Formula  Symmetry  System  Functional  Remark  Result
Na2AcSbTe4  P2/m  Bi substituting for Te (next to 2 Ac, 3 Na and 1 Sb), 1 in 16  SCAN+rVV10  doubtful: the cells may differ in a second way, such as a distortion that only some of them made, so their differences needn't come from the stated change  calculated widest gap near the Fermi level 0.989 eV
Cr1 Mg1 N4 Zn2  #31  -  LC-ωPBE  -  calculated widest gap near the Fermi level 7.069 eV; calculated gap between filled and empty levels 7.069 eV
LaZr2NbO8  I-4  -  r2SCAN meta-GGA  -  calculated widest gap near the Fermi level 3.931 eV; calculated gap between filled and empty levels 3.931 eV
Hf1 S1 Se3 Ti1  -  neutral titanium on the hafnium site in a sheet, 36-atom cell  r2SCAN meta-GGA  -  calculated widest gap near the Fermi level 0.242 eV; calculated gap between filled and empty levels 0.242 eV
Sr3MoO6  R-3  neutral O vacancy (site 1 of 2), 40-atom cell  TASK  -  calculated widest gap near the Fermi level 2.901 eV; calculated gap between filled and empty levels 0.359 eV
Bi2 Ge2 Te5  #1  neutral bismuth vacancy (site 3 of 4), 36-atom cell  optB88-vdW  -  calculated widest gap near the Fermi level 0.439 eV; calculated gap between filled and empty levels 0.000 eV
Pt1 S4 Se4 Sn3  #1  neutral selenium on the tin site (site 2 of 3), 24-atom cell  HSE06+D3(BJ)  -  calculated widest gap near the Fermi level 1.378 eV; calculated gap between filled and empty levels 1.378 eV
monoclinic LaTaO4  -  substitutional tin impurity at the tantalum site, 25% Sn  HSE06 hybrid DFT  -  calculated widest gap near the Fermi level 3.579 eV; calculated gap between filled and empty levels 1.688 eV; net spin moment of the cell 1 μB; largest spin moment on one atom 0.788 μB
Fe5 La3 O12  #230  substitutional strontium impurity at the lanthanum site, 1 in 12  HSE06 hybrid DFT  -  calculated widest gap near the Fermi level 2.490 eV; net spin moment of the cell 99 μB; largest spin moment on one atom 4.245 μB
Hf1 O8 Sr1 V2  #2  neutral oxygen vacancy (site 2 of 3), 36-atom cell  MS0  doubtful: the run may have ended in a false, metastable or unconverged electronic or spin state  calculated widest gap near the Fermi level 2.517 eV; calculated gap between filled and empty levels 1.171 eV
FrK2NbO4  I-42m  -  optPBE-vdW  -  calculated widest gap near the Fermi level 3.735 eV; calculated gap between filled and empty levels 3.735 eV
Ca1 H1 K3 O8 P2  #12  -  WC  -  calculated widest gap near the Fermi level 5.308 eV; calculated gap between filled and empty levels 5.308 eV
Ge4 Se2 Sn3 Te5  #8  -  PBE0-1/3  doubtful  calculated widest gap near the Fermi level 0.976 eV; calculated gap between filled and empty levels 0.976 eV
Cs2 Ge1 I4  #139  -  WC  -  calculated widest gap near the Fermi level 1.036 eV; calculated gap between filled and empty levels 1.036 eV
Al4 As4 Ga1 P1  #8  substitutional germanium impurity at the arsenic site (next to 3 Al and 1 Ga), 1 in 20  HSE06 hybrid DFT  -  calculated widest gap near the Fermi level 1.742 eV; calculated gap between filled and empty levels 0.000 eV
CoC6N6H3  #162  -  r2SCAN meta-GGA  -  calculated widest gap near the Fermi level 4.710 eV; calculated gap between filled and empty levels 4.710 eV